First-principles data

Pt$_2$Cu in Pnma; r2SCAN; unit-cell edge length a: 7.682 Å; lattice constant b: 2.728 Å; c-axis length: 8.137 Å; crystal density: 17.67 g/cm^3; avg. NN distance r$_{NN}$: 2.649 Å; minimum atomic pair distance r$_{min}$: 2.631 Å
MgSc$_2$Zn in P4/mmm; PET-OMAD-S (machine-learned potential); heat of formation: -0.2 eV atom⁻¹
Na$_3$Ca$_2$TaO$_6$ in Fddd, $\mathrm{V_{Ca}}^{0}$, 24 atoms/cell; PBEsol; cell spin magnetic moment: 2 μ_B; largest on-site spin moment: 0.607 μ_B
LiInMn$_4$Rh$_6$ in I4/mmm; r2SCAN; near-Fermi-level density of states (DOS, window half-width ≈ 0.4 eV): 0.826 states/eV per atom; spin polarization near the Fermi level: 53.07 %; largest on-site spin moment: 3.712 μ_B; mixing energy relative to InMn$_2$Rh$_3$ and LiMn$_2$Rh$_3$ in the P4/mmm structure: -17.06 meV atom⁻¹
MoTe2 in P-6m2, sheet, 3 layers; r²SCAN+rVV10; cleavage energy: 0.4 J/m2
RuNi$_2$Cu$_2$ in R$\bar{3}$m, (11$\bar{2}$0) surface plane, 6.4 Å thin film; rMS-RPBEl; magnetization M: 0.3 μ_B/atom
SrRhF6 in R-3m, (11-20) surface, 10.8 Å film; PBEsol; near-Fermi-level density of states (DOS, window half-width ≈ 0.2 eV): 0.879 states/eV per atom; spin polarization near the Fermi level: -96.81 %; largest on-site spin moment: 0.638 μ_B
AgAlGeO4 in I-4, Pb substituting for Al, 1 in 5; MACE-MPA-0 (machine-learned potential); energy of substitution: 5.9 eV
Zn2PBr in I-42d, neutral Br-on-P antisite, 32-atom cell; HSE06; calculated maximum bandgap in the neighbourhood of the Fermi energy: 2.405 eV; calculated E$_{gap}$ (HOMO-LUMO): 0.000 eV
KNaMg2P2 in P4mm, neutral P vacancy (site 2 of 2), 24-atom cell; r2SCAN (remark: doubtful); cell spin magnetic moment: 0.926 μ_B
AlHfNbO6 in P42nm; HSE06; unit-cell edge length a: 4.657 Å; c-axis length: 9.113 Å; crystal density: 6.628 g/cm^3; avg. NN distance r$_{NN}$: 1.941 Å; minimum atomic pair distance r$_{min}$: 1.905 Å
Li$_3$MoO$_3$F$_3$ in R3; LDA; V/N: 10 Å^3/atom
ZrTiCo$_2$Ge$_2$ in Pmn2$_1$; r2SCAN; near-Fermi-level density of states (DOS, window half-width ≈ 0.4 eV): 0.703 states/eV per atom; mixing energy relative to ZrCoGe and TiCoGe in the Pnma structure: 16.83 meV atom⁻¹
La$_4$SbP$_2$Se in P2/m, $\mathrm{As_{P}}$ (site 1 of 2), 1 of 8 replaced; PET-OMat-S (machine-learned potential); energy of substitution: 0.1 eV
TaNb$_2$VN$_4$ in P$\bar{6}$m2; PBEsol+DMFT; maximum dynamically screened moment of a d shell in the paramagnetic state: 0.087 μ_B; largest unscreened (instantaneous) d-shell local moment: 1.685 μ_B
Zr$_2$SeS in Pc; GFN1-xTB (tight binding); Voigt–Reuss–Hill shear modulus: 31.10 GPa; Young's modulus (Voigt–Reuss–Hill average): 79.56 GPa; highest Gamma-point phonon wavenumber of the calculated cell: 220.3 cm-1; mixing energy relative to ZrS and ZrSe in the I41md structure: -11.77 meV atom⁻¹; Poisson's ratio (Voigt–Reuss–Hill average): 0.279; aggregate compressional wave velocity V$_P$: 4.178 km s⁻¹
Ta2WMo in P4/mmm, (110) surface, 9.1 Å film; HSE06; work function Φ: 4.9 eV
MgHgS2 in I-42d, neutral S interstitial, 40-atom cell, from the pure elements; r²SCAN+D3(BJ); formation enthalpy: 1.0 eV
K$_2$MgH$_4$ in I4/mmm, (100) surface plane, 10.0 Å thin film; HSE06; vertical distance between the film's topmost and bottommost nuclei: 8.184 Å; minimum atomic pair distance r$_{min}$: 1.931 Å
Ca$_2$Pd$_6$Ge$_3$ in P$\bar{6}$2m, (10$\bar{1}$0) surface plane, 18.9 Å thin film; HSE06 (remark: doubtful: it includes the strain energy of another functional's geometry); specific surface energy: 1.0 J/m2
La$_3$Al$_2$I$_2$ in P$\bar{1}$; vdW-DF3-opt2; near-Fermi-level density of states (DOS, window half-width ≈ 0.4 eV): 0.650 states/eV per atom
VW$_3$Cr$_4$ in P4/mmm, (110) surface plane, 4.2 Å thin film; HSE06; calculated E$_{gap}$: 0.0 eV
MgLaNi$_2$P$_2$ in P$\bar{3}$m1; r2SCAN; unit-cell edge length a: 3.974 Å; c-axis length: 7.024 Å; crystal density: 5.922 g/cm^3; avg. NN distance r$_{NN}$: 2.482 Å; minimum atomic pair distance r$_{min}$: 2.312 Å
MgCd4Se2Te3 in Cm, neutral Se vacancy (site 2 of 2), 30-atom cell, from the pure elements; PBEsol; formation enthalpy: 2.8 eV
AgCu7 in I4/mmm, (100) surface, 9.1 Å film; PBEsol; near-Fermi-level density of states (DOS, window half-width ≈ 0.2 eV): 0.292 states/eV per atom
V8Cr in I4/mmm, (100) surface, 4.4 Å film; r2SCAN; work function Φ: 3.8 eV
Mn2Ag2AsS6 in C2/m, (110) surface, 5.1 Å film; LDA (remark: not the ground state); near-Fermi-level density of states (DOS, window half-width ≈ 0.2 eV): 0.476 states/eV per atom; spin polarization near the Fermi level: 96.71 %; largest on-site spin moment: 3.733 μ_B
LiLa2FeO6 in R-3, neutral Li interstitial, 40-atom cell; HSE06 (remark: not the ground state); calculated E$_{gap}$ (HOMO-LUMO): 1.900 eV; cell spin magnetic moment: 11 μ_B; largest on-site spin moment: 2.793 μ_B
CaMgLa$_2$ in P4/mmm, (110) surface plane, 5.7 Å thin film; PBEsol (remark: doubtful); near-Fermi-level density of states (DOS, window half-width ≈ 0.2 eV): 1.358 states/eV per atom
CaMnSb$_2$ in P4/nmm, $\mathrm{Mn_{Sb}}^{0}$ (4-fold site), 32 atoms/cell; r2SCAN (remark: not the ground state); mean radial shift ⟨Δr⟩ of the defect's first neighbours (negative if inward): -0.249 Å; maximum host-atom displacement Δr$_{max}$: 0.252 Å
Ca$_3$Pd$_2$Au in Cmmm, (010) surface plane, 14.8 Å thin film; MS-B86bl (remark: doubtful: it includes the strain energy of another functional's geometry); specific surface energy: 0.7 J/m2
cubic pyrochlore Ca$_2$Ta$_2$O$_7$, $\mathrm{Bi_{Ta}}$, 1 of 8 replaced; r2SCAN; unit-cell edge length a: 10.47 Å; average of the 6 shortest interatomic distances from the doping site: 2.077 Å; per-atom volume change ΔV/V$_0$: 1.131 %